DFT results

AlN, sulfur–scandium defect pair (S_N–Sc_Al), charge 0, spin 1/2, about Cs symmetry, nucleus: N with 4 Al at 1.87 to 1.91 Å, 5.34 Å from the atom with the most spin / DD-PBE0 on HSE06 geometries (remark: rough, as it's sensitive to the k-mesh) / isotropic ¹⁴N hyperfine coupling a: 3.67 MHz / axial ¹⁴N hyperfine coupling b (A∥ = a + 2b): 0.16 MHz